{"formula": "monoclinic barium zinc pyrovanadate", "sg": "P21/c, monoclinic", "xc": "r2SCAN + spin-orbit coupling", "valence spin splitting [meV]": 0.00, "valence spin splitting coefficient α [eV Å]": 0.00, "conduction spin splitting [meV]": 0.00, "conduction spin splitting coefficient α [eV Å]": 0.00}
{"formula": "orthorhombic LaBS3", "sg": "Pna21, orthorhombic", "xc": "r2SCAN shifted to the HSE06 gap", "refractive index at long wavelengths": 2.41, "electronic permittivity": 5.80, "refractive index at 589 nm": 2.53, "birefringence at long wavelengths": 0.101, "birefringence at 589 nm": 0.113, "Abbe number": 15}
{"formula": "Co4Ni3", "sg": "P63/m", "xc": "DFT (r2SCAN)", "calculated band gap [eV]": 0.00}
{"formula": "hexagonal CaRh6Sb3As", "sg": "P-6m2, hexagonal", "xc": "DFT (r2SCAN)", "resistivity times mean free path along worst axis [×10⁻¹⁶ Ω m²]": 19.7}